{"compound": "ZrPtSe₄", "system": "2D sheet", "method": "PBE", "ionization energy [eV]": 5.51}
{"compound": "MnP-type NiSi", "space_group": "Pnma", "system": "(001) surface, 8.4 Å film", "method": "PBEsol", "remark": "doubtful: it includes the strain energy of another functional's geometry", "surface energy [J/m2]": 2.20}
{"compound": "Ti₂Pt₂GeSi", "space_group": "R3m, rhombohedral", "system": "phosphorus at the silicon position, 1 in every 4 substituted", "method": "SevenNet-l3i5 (machine-learned potential)", "substitution energy [eV]": 0.22}
{"compound": "CoPt₂Ni", "space_group": "Cmmm, orthorhombic", "method": "AM05", "density of states within about 0.4 eV of the Fermi level [states/eV per atom]": 1.319, "spin polarisation near the Fermi level [%]": -46.20, "largest spin moment on one atom [μB]": 1.875}
{"compound": "HgTe", "space_group": "F-43m", "method": "r2SCAN", "bulk modulus [GPa]": 40, "lab value": "bulk modulus 42.3 GPa (zincblende)"}
{"compound": "Mg3Sb2", "space_group": "P-3m1", "system": "neutral Sb vacancy, under -1.5% of biaxial strain in the (0001) plane, 45-atom cell", "method": "r2SCAN", "theoretical widest gap near the Fermi level [eV]": 0.582, "theoretical gap between filled and empty levels [eV]": 0.000, "lab value": "undoped Mg3Sb2 (P-3m1): band gap 0.82 eV (0 K)"}
{"compound": "cubic perovskite KNiF₃", "system": "gold at the nickel position, 1 in every 6 substituted", "method": "PBE", "net spin moment of the cell [μB]": 0.999, "largest spin moment on one atom [μB]": 1.565}
{"compound": "Cu (311) surface", "space_group": "Fm3̄m, cubic", "system": "thickness t = 10.7 Å", "method": "LDA", "density of states within about 0.2 eV of the Fermi level [states/eV per atom]": 0.290}
{"compound": "YSc₂AlN₄", "space_group": "R3m, rhombohedral", "method": "MACE-MPA-0 (machine-learned potential)", "volume [Å³/atom]": 11.5}
{"compound": "TaZrS₄", "space_group": "P2/m, monoclinic", "system": "2D sheet, layer number N = 1", "method": "PET-MAD-S 1.6 (machine-learned potential)", "remark": "doubtful: it includes the strain energy of another functional's geometry", "formation energy [eV/atom]": -1.47}
{"compound": "InGaAlP₃", "space_group": "Cm, monoclinic", "method": "PBEsol", "theoretical band gap [eV]": 1.39}
{"compound": "periclase (MgO)", "system": "(110) face, thickness t = 6.0 Å", "method": "PBE+D3", "remark": "doubtful: it includes the strain energy of another functional's geometry", "surface energy [J/m2]": 2.50, "lab value": "MgO (Fm-3m): surface energy 1.2 J/m² (single crystal, solid-vapour)"}
{"compound": "Bi₂Sb₂SeTe₅", "system": "2D sheet", "method": "PBE0@PBE", "remark": "doubtful", "electron affinity [eV]": 4.12}
{"compound": "TiZn", "system": "(110)-oriented film, thickness ~9 Å, Pd replacing the outermost Zn atoms", "method": "PBE", "density of states within about 0.2 eV of the Fermi level [states/eV per atom]": 0.904}
{"compound": "PtNi₃", "space_group": "Cmmm, orthorhombic", "method": "LDA (VWN)", "remark": "doubtful", "net magnetic moment [μB/atom]": 0.55, "lab value": "Ni0.75Pt0.25 (alloy): saturation moment per atom 0.44 μB"}
{"compound": "NaLiNb₂O₆", "space_group": "R3, rhombohedral", "method": "AM05", "volume [Å³/atom]": 11.5}
{"compound": "L12 AgAu₃", "method": "EAM (force field)", "energy of mixing from Au and Ag in the Fm-3m structure [meV/atom]": -3.975}
{"compound": "ordered Si₀.₅Ge₀.₅O₂", "space_group": "Pnc2, orthorhombic", "system": "gallium at the germanium position, 1 in every 4 substituted", "method": "PBE", "substitution energy [eV]": 1.09}
{"compound": "InScAl₂O₆ (001) surface", "space_group": "P2₁/c, monoclinic", "system": "thickness t = 7.7 Å", "method": "PBE", "mean distance to the nearest neighbour [Å]": 1.853, "distance between the film's outermost nuclei [Å]": 6.724, "shortest distance between two atoms [Å]": 1.725}
{"compound": "SnGeSiN₄", "space_group": "Pm, monoclinic", "system": "neutral vacant tin site (site 1 of 2), supercell of 28 atoms", "method": "PBE", "mean outward shift of the defect site's first shell of neighbours [Å]": -0.221, "largest shift of a host atom [Å]": 0.511}
{"compound": "ordered Hf₀.₈Ti₀.₂Se₂", "space_group": "C2/m, monoclinic", "method": "PET-MAD-S 1.6+D3(BJ) (machine-learned potential)", "formation energy [eV/atom]": -1.49}
{"compound": "Ga₂AlNAs₂", "space_group": "Imm2, orthorhombic", "method": "PBE+D3", "remark": "doubtful: it includes the strain energy of another functional's geometry", "formation energy [eV/atom]": -0.30}
{"compound": "Mo₃S₄SeTe", "space_group": "Cm, monoclinic", "system": "2D sheet, layer number N = 1", "method": "r2SCAN+D3(BJ)", "formation energy [eV/atom]": -0.79}
{"compound": "ordered SnS₁.₅Se₀.₅", "space_group": "Cm, monoclinic", "system": "2D sheet, number of layers: 2", "method": "MS2", "remark": "doubtful", "electron affinity [eV]": 5.02}